Computed values

1. orthorhombic Cu$_{2}$SiP$_{2}$Cl$_{2}$ in Fmm2: PET-OMat-S (machine-learned potential) minimum optical phonon frequency ω$_{min}$ at the Γ point (imaginary modes negative) 10.21 cm^-1
2. tetragonal HgBe$_{2}$SeTe$_{2}$ in I$\bar{4}$m2: PET-OMAD-S (machine-learned potential) minimum optical phonon frequency ω$_{min}$ at the Γ point (imaginary modes negative) 35.92 cm^-1
3. monoclinic HfSSe in C2/m: rev-vdW-DF2 minimum optical phonon frequency ω$_{min}$ at the Γ point (imaginary modes negative) 58.19 cm^-1
4. Cd3S2Se in P3m1, -3% biaxial strain in the (0001) plane, other dimensions held: Stillinger-Weber (force field) minimum optical phonon frequency ω$_{min}$ at the Γ point (imaginary modes negative) 71.52 cm^-1
5. trigonal CdMg$_{2}$N$_{2}$ in P$\bar{3}$m1: GGA-PBE minimum optical phonon frequency ω$_{min}$ at the Γ point (imaginary modes negative) 89.53 cm^-1
6. tetragonal Na$_{3}$Zr$_{3}$In$_{2}$C$_{2}$ in P$\bar{4}$m2: MACE-MPA-0 (machine-learned potential) minimum optical phonon frequency ω$_{min}$ at the Γ point (imaginary modes negative) -125.1 cm^-1
7. tetragonal germanium in I4/mmm: GFN1-xTB (tight binding) minimum optical phonon frequency ω$_{min}$ at the Γ point (imaginary modes negative) 59.18 cm^-1
8. trigonal WMoS$_{3}$Te in P3m1, under biaxial strain of +3% in the (0001) plane: PET-MAD-S 1.6+D3(BJ) (machine-learned potential) minimum optical phonon frequency ω$_{min}$ at the Γ point (imaginary modes negative) 25.46 cm^-1
9. HfGeO4 in Cmmm: GGA-PBE minimum optical phonon frequency ω$_{min}$ at the Γ point (imaginary modes negative) 132.8 cm^-1
10. trigonal lanthanum yttrium oxide in P3m1, under biaxial strain of -1.5% in the (10$\bar{1}$0) plane: DFT-LDA minimum optical phonon frequency ω$_{min}$ at the Γ point (imaginary modes negative) 127.5 cm^-1
11. cubic titanium orthosilicate in F$\bar{4}$3m: AM05 minimum optical phonon frequency ω$_{min}$ at the Γ point (imaginary modes negative) 22.19 cm^-1, mean high-frequency relative permittivity 2.598, directionally averaged long-wavelength refractive index 1.612, birefringence n$_{∥}$ − n$_{⊥}$ relative to the optic axis 0.000
12. monoclinic Hf$_{4}$TiN$_{5}$ in C2/m: PET-OMAD-S (machine-learned potential) minimum optical phonon frequency ω$_{min}$ at the Γ point (imaginary modes negative) 107.2 cm^-1
13. trigonal SiGe in P$\bar{3}$m1, lattice fixed to that of SiSn: GFN1-xTB (tight binding) minimum optical phonon frequency ω$_{min}$ at the Γ point (imaginary modes negative) 79.07 cm^-1
14. tetragonal YScN$_{2}$ in P4/mmm, +2% [110] uniaxial strain, lateral dimensions fixed: GGA-PBEsol minimum optical phonon frequency ω$_{min}$ at the Γ point (imaginary modes negative) -175.0 cm^-1
15. rhombohedral CsCrS$_{2}$ in R$\bar{3}$m: GGA-PBEsol minimum optical phonon frequency ω$_{min}$ at the Γ point (imaginary modes negative) 72.03 cm^-1
16. rhombohedral SnGeSe$_{2}$ in R3m: rev-vdW-DF2 minimum optical phonon frequency ω$_{min}$ at the Γ point (imaginary modes negative) 51.54 cm^-1
17. orthorhombic InGaPSb in Pmm2: CHGNet 0.3.0 (machine-learned potential) (remark: doubtful: it relaxed to a cell whose proportions differ from the given one's by over 8%) minimum optical phonon frequency ω$_{min}$ at the Γ point (imaginary modes negative) 44.55 cm^-1
18. tetragonal InBP$_{2}$ in P$\bar{4}$m2: SevenNet-0 (machine-learned potential) minimum optical phonon frequency ω$_{min}$ at the Γ point (imaginary modes negative) 133.1 cm^-1
19. Zr5SiN8 in R-3m: PET-MAD-S 1.6 (machine-learned potential) minimum optical phonon frequency ω$_{min}$ at the Γ point (imaginary modes negative) -133.8 cm^-1
20. tetragonal Nb$_{3}$ZrO$_{8}$ in I$\bar{4}$2m: MACE-MPA-0 (machine-learned potential) minimum optical phonon frequency ω$_{min}$ at the Γ point (imaginary modes negative) -94.86 cm^-1
21. NiPd in P-6m2: GGA-PBEsol minimum optical phonon frequency ω$_{min}$ at the Γ point (imaginary modes negative) 124.0 cm^-1
22. beta-indium monoselenide in P6$_{3}$/mmc: SevenNet-0+D3(BJ) (machine-learned potential) minimum optical phonon frequency ω$_{min}$ at the Γ point (imaginary modes negative) 10.58 cm^-1
23. β-cobalt aluminide, under biaxial strain of -2% in the (001) plane: EAM (force field) minimum optical phonon frequency ω$_{min}$ at the Γ point (imaginary modes negative) 241.1 cm^-1
24. trigonal Ge$_{3}$C in P3m1: GFN1-xTB (tight binding) minimum optical phonon frequency ω$_{min}$ at the Γ point (imaginary modes negative) 59.08 cm^-1